Formula; System; Method; Remark; Result
nitrogen incorporated in place of oxygen in an amorphous In-Ga-O network (In-to-Ga ratio of 3 to 1); O site originally coordinated by three In at 2.14, 2.19 and 2.28 Å, Fermi level at the CBM, relative to ½N2 and ½O2; r²SCAN; "a learned potential made the glass; not checked against measurements, and a related check on crystals missed; a single hole may be bound too weakly; one site in one model"; formation energy at charge 0 4.68 eV
clean Si0.25Ge0.75(001)-(2×1) strained to Si (−3.0%); reaction PH3(g) → PH2* + H* (dissociative adsorption) at the two atoms of one dimer (bare Si and bare Si), cell cross-section 2.36 nm² parallel to the surface; transition-state theory on HSE06-D3(BJ)//r2SCAN+rVV10; "r2SCAN+rVV10 missed its lab check on barriers; one random arrangement of the alloy"; "log10 of the rate coefficient in s⁻¹ for crossing the barrier out of the adsorbed state at 300 °C 6.1; log10 of the rate coefficient in s⁻¹ for crossing the barrier out of the adsorbed state at 400 °C 7.0; log10 of the rate coefficient in s⁻¹ for crossing the barrier out of the adsorbed state at 500 °C 7.7"
α-quartz silicon(IV) oxide; potassium-for-silicon substitution; HSE06; this charge state isn't settled; "distance between K and its nearest neighbor O in the +2 charge state 2.54 Å; displacement of K from the lattice site in charge state +2 1.98 Å; distance between K and its nearest neighbor O in the +1 charge state 2.50 Å; displacement of K from the lattice site in charge state +1 1.96 Å; distance between K and its nearest neighbor O in the -1 charge state 2.34 Å; displacement of K from the lattice site in charge state -1 1.74 Å"
polar o-Hf0.5Zr0.5O2 with 3.12% of the cations replaced by Cd and 1.56% of the O sites left vacant as compensation; unstressed, one Zr16Hf15CdO63 SQS, uniform polarization inversion, SA-type oxygen displacement across the cation planes, Pbcm structure on the path; HSE06 on r2SCAN+rVV10 geometries; -; calculated electronic band gap (at the transition state) 4.30 eV
gaseous GeH3(OtBu); name: (tert-butoxy)germane; B2GP-PLYP-D3(BJ)//ωB97X-D3(BJ); not checked against measurements; "IP_vert 9.75 eV; IE_ad 9.12 eV"
AlN(11-20) clean surface; "reaction Al(CH3)3(g) → Al(CH3)2* + CH3* (dissociative adsorption; Al(CH3)2 goes to the N atom and CH3 to the Al atom) at two bonded surface atoms (bare Al and bare N), cell cross-section 1.07 nm² parallel to the surface"; r2SCAN+rVV10; -; ZPE correction to the adsorption energy of the unreacted adsorbed state 0.11 eV
the reaction WOF4* + Si* → WOF3* + SiF* on W(110); -; RPBE//rev-vdW-DF2; -; activation energy Ea (reference: reactants adsorbed separately) 0.53 eV
the third transition state in the aqueous cleavage of the Zr-O bond of Zr(OH)2F-OZr(OH)3 (a cluster model of ZrO2) by H2O2 (keeping its O-O bond); "3 further explicit waters, etchant at 1 mol/L, a path on which the metal first binds the new group; at this point: Zr-O breaks"; ωB97M-V/SMD//B3LYP-D4; -; "Wiberg bond order (WBO) of the zirconium–oxygen bond to the leaving group 0.04; intrinsic atomic orbital (IAO) charge on the Zr center 1.84 e; IAO charge on the leaving O -0.84 e"